Task: estimate the DFT (r2SCAN) result for Sr3MnN3 (P63/m).
Answer: formation energy -0.88 eV per atom

Task: estimate the r²SCAN+U and HSE06 result for FeMn$_2$SbO$_6$ (P2$_1$/c).
Answer: electronic part of the relative permittivity (ε$_{el}$) 4.76, optical index n 2.18, birefringence 0.044, sub-bandgap reflectance 0.138, optical polarizability 14.4 Å³ per formula unit and highest longitudinal-optic (LO) polar mode frequency 734 cm⁻¹